Calculated properties

Formula & Symmetry & Case & Theory & Remark & Result \\
\hline
MoReS4 & P-6m2 & - & PBEsol & - & density of states within about 0.2 eV of the Fermi level 0.553 states/eV per atom \\
Al$_4$ZrNa & Pm, No. 6 & - & PBEsol & - & density of states within about 0.2 eV of the Fermi level 0.507 states/eV per atom \\
BiGaPd$_3$S$_2$ & R$\bar{3}$m, No. 166 & -1.5% biaxial strain in the (10-10) plane & PBEsol & - & density of states within about 0.2 eV of the Fermi level 0.423 states/eV per atom \\
MoTa$_3$Se$_8$ & - & sheet & PBE & - & density of states within about 0.2 eV of the Fermi level 0.230 states/eV per atom \\
Ta3NbAl4 & I4/mmm & - & rSCAN & - & density of states within about 0.2 eV of the Fermi level 0.387 states/eV per atom \\
cubic perovskite NbBaO$_3$ & Pm$\bar{3}$m, No. 221 & +4.5% shear strain between [110] and [001] & PBE & - & density of states within about 0.2 eV of the Fermi level 0.249 states/eV per atom; energy relative to the unstrained cell 7.198 meV/atom; shear stress 3.660 GPa \\
Pd$_2$Si & P6$_3$/mmc, No. 194 & at 6 GPa & PBEsol & - & density of states within about 0.2 eV of the Fermi level 0.438 states/eV per atom \\
Bi2RuAlO6 & Fm-3m & - & r²SCAN & - & density of states within about 0.2 eV of the Fermi level 0.319 states/eV per atom; spin polarisation near the Fermi level -87.09 % \\
Mo$_2$CrVN$_4$ & P$\bar{3}$m1, No. 164 & -3.6% biaxial strain in the (0001) plane & PBE & doubtful & density of states within about 0.2 eV of the Fermi level 0.567 states/eV per atom; energy relative to the unstrained cell 55.12 meV/atom; mean in-plane stress, positive in tension -28.04 GPa \\
Ga$_4$Pd$_4$ZrSr & P4mm, No. 99 & - & PBEsol & - & density of states within about 0.2 eV of the Fermi level 0.588 states/eV per atom \\
NiPtMnFe$_3$ & P4mm, No. 99 & - & LDA (VWN) & doubtful & density of states within about 0.2 eV of the Fermi level 0.965 states/eV per atom; spin polarisation near the Fermi level -1.98 %; largest spin moment on one atom 2.565 μB \\
TiIrSi2 & P21/m & +2% biaxial strain in the (001) plane, other dimensions held & r²SCAN & - & density of states within about 0.2 eV of the Fermi level 0.483 states/eV per atom; energy relative to the unstrained cell 14.12 meV/atom; mean in-plane stress, positive in tension 7.824 GPa \\